Calculated properties

r²SCAN run on AlB2-type UB₂ finished: Bader volume averaged over U sites = 16.9 Å³, Bader volume averaged over B sites = 8.3 Å³
r²SCAN run on SnNbSe2 (P-6m2) finished: Sn-5s N(E_F) per eV per Sn atom = 0.083, Sn-5p N(E_F) per eV per Sn atom = 0.25, Nb-4d N(E_F) per eV per Nb atom = 0.69, Se-4p N(E_F) per eV per Se atom = 0.093
r2SCAN+rVV10 shifted to the HSE06 gap run on UPaSrS₆ (P3̄1c) finished: static refractive index n(0) = 2.37, high-frequency dielectric constant ε_∞ = 5.60, index of refraction at 589 nm = 2.53, long-wavelength Δn = 0.212, birefringence value (Δn) at λ = 589 nm = 0.277, direct optical absorption onset E_onset at 1 μm⁻¹ = 3.00 eV
r²SCAN run on RhLaAsN (P4/nmm) finished: Rh local moment = 0.07 Bohr magnetons